{"formula": "Se₅Ti", "sg": "Cmcm", "xc": "r2SCAN meta-GGA", "energy of formation [eV/atom]": -0.64}
{"formula": "Ir₂O₉Ra₄", "sg": "P3̄m1", "xc": "r2SCAN meta-GGA", "energy of formation [eV/atom]": -1.97}
{"formula": "FeMoTa₆", "sg": "I4/mmm", "xc": "r2SCAN meta-GGA", "energy of formation [eV/atom]": -0.05}
{"formula": "Bi₄Te₃", "sg": "R3̄m", "xc": "r2SCAN+rVV10", "energy of formation [eV/atom]": -0.19}
{"formula": "ordered Sc₀.₅Ga₀.₅N", "sg": "Pmc2₁", "xc": "r2SCAN meta-GGA", "energy of formation [eV/atom]": -1.22}
{"formula": "F₁₂KPd₄", "sg": "Im3̄", "xc": "r2SCAN meta-GGA", "energy of formation [eV/atom]": -1.64}
{"formula": "BiO₄Sc", "sg": "I4₁md", "xc": "r2SCANh", "energy of formation [eV/atom]": -2.11}
{"formula": "OZnZr₆", "sg": "P1̄", "xc": "r2SCAN meta-GGA", "energy of formation [eV/atom]": -0.77}
{"formula": "Cl₆Mn₂Tl", "sg": "P3̄1m", "xc": "r2SCAN+U+rVV10", "energy of formation [eV/atom]": -1.38}
{"formula": "Ag₂CdS₃SiTe", "sg": "Cm", "xc": "HSE06 hybrid DFT", "energy of formation [eV/atom]": -0.47}
{"formula": "N₄Sc₃Ti", "sg": "R3̄m", "xc": "r2SCAN meta-GGA", "energy of formation [eV/atom]": -2.12}
{"formula": "HfReTa", "sg": "Imma", "xc": "r2SCAN meta-GGA", "energy of formation [eV/atom]": -0.40}